DFT results

| formula | space group | case | theory | result |
|---|---|---|---|---|
| CdAsP | P4_32_12, no. 96 | - | r²SCAN | formation energy -0.15 eV/atom |
| SrOs2B2 | I4/mmm, no. 139 | - | r²SCAN | formation energy -0.31 eV/atom |
| Mg6Sn2Ge | P-3m1 | - | r²SCAN | volume 24.3 Å3/atom |
| PtCdSi | P4/nmm, no. 129 | - | r²SCAN | volume 18.5 Å3/atom |
| VOBr | Pmmn, no. 59 | - | r2SCAN+U+rVV10 | interlayer sliding barrier 4.36 meV/Å^2; sliding energy barrier (higher value if there are two interlayer gaps) 4.36 meV/Å^2 |
| Zn2MnGeO6 | R3, no. 146 | - | r2SCAN+U | density ρ 5.99 g/cm³; energy above the convex hull of competing phases 15 meV per atom |
| UMoO5 | Pcca, no. 54 | - | r2SCAN+U | elastic shear modulus 69 GPa; E-modulus 181 GPa |
| HfSn3O8 | P2, no. 3 | neutral oxygen vacancy defect (VO) | r²SCAN | change in total supercell magnetisation on introducing a vacancy 0.00 μB |
| P4O7S | P-1 | - | r2SCAN+rVV10 | bulk modulus B0 12 GPa |
| Sr2Cu6As5 | I4/mmm | (105) surface | r²SCAN | WF 4.33 eV |
| (10-12) DyPt2In surface | P6_3/mmc, no. 194 | - | GGA-PBEsol | γ_surf 1.37 J/m2 |
| ZnBe2S3 | Fdd2, no. 43 | - | HSE | computed minimum vertical gap between the valence and conduction bands 4.09 eV; density ρ 3.11 g/cm³; energy above the convex hull of competing phases 25 meV per atom |